DFT results

Cd3ZnTe2Se2 [Cmm2] | PBE0@PBE | calculated minimum direct energy gap 1.919 eV
Hf2Zr4C3N3 [Cm, monoclinic] | r²SCAN | average distance from the Zr site to its 6 nearest neighbors 2.326 Å
Sr4ZrTi3O12 [Pmmm, orthorhombic], under 4 GPa pressure | GGA-PBEsol | average electron effective mass 0.59 m₀
manganese thiophosphate [C2/m, monoclinic] | rev-vdW-DF2 (remark: not the ground state) | formation energy per atom -0.45 eV per atom
willemite-II trisilicon tetranitride [I-43d, cubic] | r2SCAN+rVV10 (remark: doubtful: it includes the strain energy of another functional's geometry) | energy difference ΔE with respect to the P63/m phase 88.44 meV per atom
WSSe, isolated sheet, in-plane uniaxial ε = +3%, ⊥ shortest lattice translation | PBE0@PBE | calculated electronic band gap 2.74 eV
Hf2NbCN2 [P-3m1] | SevenNet-0 (machine-learned potential) | atomic volume 11.8 Å³/atom
InAlSb2 [F-43m, cubic] | PET-OMAD-S (machine-learned potential) | atomic volume 31.8 Å³/atom
YCd3 [Fm-3m, cubic], under 3 GPa pressure | GGA-PBEsol | frequency of the lowest Γ-point optical mode (negative values denote imaginary frequencies) 109.4 cm-1
Pt2GeSi [Pmc21], +1.5% uniaxial strain along [010] | GGA-PBEsol | atomic volume 15.8 Å³/atom
lunar caustic [R-3c, rhombohedral] | GGA-PBE (remark: without LO-TO splitting) | highest optical phonon frequency at Γ 1278 cm-1
YSc2AlN4 [Fmmm, orthorhombic] | WC (remark: doubtful: the gap is so narrow that the bands may be inverted) | average electron effective mass 0.18 m₀